DFT results

According to scalar-relativistic MP2, a free pair of neutral argon and antimony atoms (zero of energy at infinitely separated atoms, lowest electronic state obtained) (remark: not checked against measurements) has an interaction energy at a separation of 2.6 Å of 1.180 eV, an interaction energy at a separation of 2.8 Å of 0.646 eV, an interaction energy at a separation of 3 Å of 0.341 eV, an interaction energy at a separation of 3.25 Å of 0.140 eV, an interaction energy at a separation of 3.5 Å of 0.047 eV and an interaction energy at a separation of 3.75 Å of 0.006 eV.

At the scalar-relativistic ωB97M-V level, a free pair of neutral hydrogen and calcium atoms (zero of energy at infinitely separated atoms, lowest electronic state obtained) (remark: not checked against measurements) shows an interaction energy at a separation of 0.25 Å of 351.4 eV, an interaction energy at a separation of 0.3 Å of 247.8 eV, an interaction energy at a separation of 0.35 Å of 178.4 eV, an interaction energy at a separation of 0.4 Å of 130.2 eV, an interaction energy at a separation of 0.45 Å of 96.27 eV and an interaction energy at a separation of 0.5 Å of 72.15 eV.

According to scalar-relativistic LDA, a free pair of neutral bromine and hafnium atoms (zero of energy at infinitely separated atoms, lowest electronic state obtained) (remark: not checked against measurements; lacks spin-orbit coupling, which matters here) has an interaction energy at a separation of 1.1 Å of 126.7 eV, an interaction energy at a separation of 1.2 Å of 82.19 eV, an interaction energy at a separation of 1.3 Å of 53.30 eV, an interaction energy at a separation of 1.4 Å of 33.42 eV, an interaction energy at a separation of 1.5 Å of 20.19 eV and an interaction energy at a separation of 1.6 Å of 11.27 eV.

At the scalar-relativistic r2SCAN level, a free pair of neutral boron and titanium atoms (zero of energy at infinitely separated atoms, lowest electronic state obtained) (remark: not checked against measurements) shows an interaction energy at a separation of 0.1 Å of 8161.3 eV, an interaction energy at a separation of 0.125 Å of 5739.2 eV, an interaction energy at a separation of 0.15 Å of 4243.7 eV, an interaction energy at a separation of 0.2 Å of 2522.8 eV, an interaction energy at a separation of 0.25 Å of 1592.9 eV and an interaction energy at a separation of 0.3 Å of 1051.6 eV.

At the scalar-relativistic MP2 level, a free pair of neutral iron and bismuth atoms (zero of energy at infinitely separated atoms, lowest electronic state obtained) (remark: not checked against measurements; lacks spin-orbit coupling, which matters here; less sure, as one determinant describes the pair poorly) shows an interaction energy at a separation of 1.5 Å of 22.65 eV.

At the scalar-relativistic ωB97M-V level, a free pair of neutral carbon and calcium atoms (zero of energy at infinitely separated atoms, lowest electronic state obtained) (remark: not checked against measurements) shows an interaction energy at a separation of 0.1 Å of 8949.5 eV, an interaction energy at a separation of 0.125 Å of 6296.3 eV, an interaction energy at a separation of 0.15 Å of 4660.5 eV, an interaction energy at a separation of 0.2 Å of 2783.4 eV, an interaction energy at a separation of 0.25 Å of 1767.1 eV and an interaction energy at a separation of 0.3 Å of 1173.1 eV.

According to scalar-relativistic CCSD(T), a free pair of neutral cobalt and niobium atoms (zero of energy at infinitely separated atoms, lowest electronic state obtained) (remark: not checked against measurements) has an interaction energy at a separation of 0.3 Å of 7269.3 eV, an interaction energy at a separation of 0.35 Å of 4849.3 eV, an interaction energy at a separation of 0.4 Å of 3380.6 eV, an interaction energy at a separation of 0.45 Å of 2413.7 eV, an interaction energy at a separation of 0.5 Å of 1760.8 eV and an interaction energy at a separation of 0.6 Å of 987.0 eV.

According to scalar-relativistic PBE0, a free pair of neutral vanadium and lead atoms (zero of energy at infinitely separated atoms, lowest electronic state obtained) (remark: not checked against measurements) has an interaction energy at a separation of 0.7 Å of 775.8 eV, an interaction energy at a separation of 0.8 Å of 464.1 eV and an interaction energy at a separation of 0.9 Å of 291.3 eV.

According to scalar-relativistic MP2, a free pair of neutral strontium and bismuth atoms (zero of energy at infinitely separated atoms, lowest electronic state obtained) (remark: not checked against measurements) has an interaction energy at a separation of 0.45 Å of 5179.2 eV, an interaction energy at a separation of 0.5 Å of 3709.0 eV, an interaction energy at a separation of 0.6 Å of 2048.7 eV, an interaction energy at a separation of 0.7 Å of 1214.4 eV, an interaction energy at a separation of 0.8 Å of 740.2 eV and an interaction energy at a separation of 0.9 Å of 461.6 eV.

According to scalar-relativistic PBE0, an isolated pair of neutral V and Hf atoms (lowest electronic state found, relative to the separate atoms) (remark: not checked against measurements; lacks spin-orbit coupling, which matters here) has an interaction energy at a separation of 1 Å of 123.9 eV, an interaction energy at a separation of 1.1 Å of 75.07 eV, an interaction energy at a separation of 1.2 Å of 45.03 eV, an interaction energy at a separation of 1.3 Å of 26.42 eV, an interaction energy at a separation of 1.4 Å of 14.98 eV and an interaction energy at a separation of 1.5 Å of 7.855 eV.

At the scalar-relativistic ωB97M-V level, an isolated pair of neutral P and Co atoms (lowest electronic state found, relative to the separate atoms) (remark: not checked against measurements) shows an interaction energy at a separation of 1.1 Å of 32.92 eV, an interaction energy at a separation of 1.2 Å of 20.21 eV, an interaction energy at a separation of 1.3 Å of 11.81 eV, an interaction energy at a separation of 1.4 Å of 6.481 eV, an interaction energy at a separation of 1.5 Å of 3.144 eV and an interaction energy at a separation of 1.6 Å of 0.936 eV.

At the scalar-relativistic CCSD(T) level, a free pair of neutral carbon and krypton atoms (zero of energy at infinitely separated atoms, lowest electronic state obtained) (remark: not checked against measurements) shows an interaction energy at a separation of 0.4 Å of 911.0 eV, an interaction energy at a separation of 0.45 Å of 659.4 eV, an interaction energy at a separation of 0.5 Å of 489.4 eV, an interaction energy at a separation of 0.6 Å of 289.0 eV, an interaction energy at a separation of 0.7 Å of 181.2 eV and an interaction energy at a separation of 0.8 Å of 115.0 eV.